DFT results

methylated amorphous SiO2 (a model of SiOCH), with 2.8 Si-CH3 and 1.4 OH per nm², reaction Ru(dmbd)(CO)3 → Ru(dmbd)(CO)2* + CO (Ru(dmbd)(CO)3 = tricarbonyl(2,3-dimethylbutadiene)ruthenium), 1.45 nm² cell; ωB97M-V//r²SCAN+rVV10 (remark: not checked against measurements; one patch of a glass that a learned potential made; the slab may have a lower form); ΔE$_{rxn}$ (separated reactants → adsorbed products) 0.41 eV; net reaction energy with reactants and products at infinite separation 0.75 eV; desorption energy of the gaseous by-product 0.33 eV
reaction cyclo[CH2CHCHCHCHCH]* → C6H6* + H* on Mo/N-terminated β-Mo2N(001); optB88-vdW//rev-vdW-DF2 (remark: not checked against measurements); ΔE$_{rxn}$ (species adsorbed separately) -0.65 eV
AlN(0001), with NH2 on three in four of the top Al atoms and NH3 on the rest, carrying the product of Ru(tmm)(CO)3 → Ru(tmm)(CO)2* + CO, reaction Ru(tmm)(CO)2* + H2 → RuH(CO)2(tmm·H)* (and then RuC6H8O2 leaves to the gas), in-plane cell area 1.00 nm²; optB88-vdW//r²SCAN+rVV10 (remark: not checked against measurements; the polar slab has an unscreened field; the precursor's own reaction is doubtful); energy of the adsorbed products relative to the separated reactants, with surface annealing -0.54 eV; overall reaction energy, separated reactants to separated products (annealed surface) 0.19 eV; desorption energy of the gaseous by-product 0.73 eV
H-covered 4H-SiC(000-1) with bilayer steps, apart from the reacting sites, reaction SiCl2(g) → SiCl2* (addition to dangling bonds; the Si atom bridges the two sites) at an atom of a step's edge and a top atom bonded to it (bare Si and bare C), in-plane supercell area 2.62 nm²; HSE06-D3(BJ)//r²SCAN+rVV10 with a ωB97M-V cluster correction (remark: not checked against measurements); reaction energy relative to the separated reactants -2.37 eV
surface reaction NH$_3$_ads → NH$_2$_ads + H_ads on Ru(0001) with 9.8 × 10¹⁴ cm⁻² of preadsorbed CH, slab cell with a surface area of 1.02 nm²; RPBE//rev-vdW-DF2 (remark: not checked against measurements); ΔE$_{rxn}$ (species adsorbed separately) 0.01 eV
amorphous Si$_3$N$_4$ film surface with NH$_2$ and NH site densities of 4.3 and 4.3 nm⁻², respectively, reaction [C4H10O3Si]H* + HfCp(NMe2)3 → [C4H10O3Si]Hf(C5H5)(NMe2)2* + HNMe2 (HfCp(NMe2)3 = (cyclopentadienyl)tris(dimethylamido)hafnium) at a full inhibitor layer of butyltrihydroxysilane (bound by Si(nBu)(OH)3 + NH2* → SiC4H11O3* + NH3; 3.4 per nm²), in-plane cell area 1.16 nm²; rev-vdW-DF2//r²SCAN+rVV10 (remark: not checked against measurements; its edge-sharing tetrahedra may be unusually reactive; one patch of a glass that a learned potential made; the separated products may be too high; the slab has a lower form); net reaction energy with reactants and products at infinite separation -0.41 eV
reaction Al(CH3)3Cl* + TiCpCl2* → Ti(CH3)CpCl2* + Al(CH3)2Cl* on Al-terminated Al3Ti(110); rev-vdW-DF2 (remark: this method puts whole depositions too far uphill; an adsorbate has partly split); ΔE$_{rxn}$ (species adsorbed separately) 0.35 eV
SiCl$_2$CH$_3$_ad → CH$_3$_ad + SiCl$_2$_ad on ZrSi$_2$(021) (Si-term., c < a < b); rev-vdW-DF2 (remark: not checked against measurements); ΔE$_{rxn}$ (species adsorbed separately) -0.24 eV
fragmentation of surface-bound Ir(cyclo[C(CHCH$_3$)CHCHCHCH])(cod) into Ir(cod) and cyclo[C(CHCH$_3$)CHCHCHCH] adsorbates on iridium (111), cod: 1,5-cyclooctadiene; RPBE//rev-vdW-DF2 (remark: this method puts whole depositions too far uphill); ΔE$_{rxn}$ (species adsorbed separately) -0.87 eV
reaction CH$_3$CH$_2$C* → CH$_3$CHC* + H* on Ru/Si-terminated CsCl-type RuSi(110); r²SCAN+rVV10//rev-vdW-DF2 (remark: not checked against measurements); ΔE$_{rxn}$ (species adsorbed separately) -0.05 eV
amorphous Al2O3, reaction Al-O + NH3 → Al-NH2 + H-O of one molecule with one Al-O bond, at one 1.77 Å bond picked as typical, with the attacked Al bonded to 4 O, and the leaving O to 3 Al at angles of 115° and 118° to the bond; r²SCAN on r²SCAN+rVV10 geometries (remark: the same calculation in r2SCAN+rVV10 missed its lab check on reaction energies; a learned potential made the glass; other bonds change too; the search is unsure in glasses with a metal; the attacked bond doesn't fully break); E(product) − E(empty glass) − E(free molecule) 2.34 eV
wurtzite-structure (B4) CoO(0001) with 5.7 bridging OH per nm², standing in for the native oxide of cobalt, reaction O-H* + Ru(EtCp)2 → O-Ru(EtCp)* + EtCpH (Ru(EtCp)2 = bis(ethylcyclopentadienyl)ruthenium), in-plane cell area 1.40 nm²; HSE06-D3(BJ)//r²SCAN+rVV10 (remark: not checked against measurements); ΔE$_{rxn}$ (separated reactants → adsorbed products) 0.56 eV; net reaction energy with reactants and products at infinite separation 1.53 eV; desorption energy of the gaseous by-product 0.97 eV